Computed values

Calculations on the (10-10) surface of Zn35MoO36 (P3m1) with r²SCAN yield a surface energy γ of 1.00 J m⁻². Calculations on the (20-1) facet of Ag1 Cu1 In2 Se2 Te2 (C2) with r2SCAN+rVV10 yield a surface energy γ of 0.43 J m⁻².